Simulation summary

HSE06 run on LuNpO₄ (I4₁/amd) finished: computed energy gap = 2.6 eV
r2SCAN+rVV10 run on ordered Hg₀.₅Cd₀.₅Te₀.₅Se₀.₅ (I2₁2₁2₁) finished: calculated density = 6.83 g/cm^3, formation energy with respect to competing phases = 46 meV per atom, E_coh = 2.20 eV atom⁻¹